Computed values

At the r²SCAN level, Sr2Cu2ZrSe5 [C2/m] shows a lattice parameter a of 13.59 Å, a length of lattice vector b of 4.042 Å, a c of 9.513 Å, a crystallographic density Dx of 5.582 g cm⁻³, an average nearest-neighbor distance of 2.570 Å and an angle β between the conventional lattice vectors a and c of 116.1 degrees.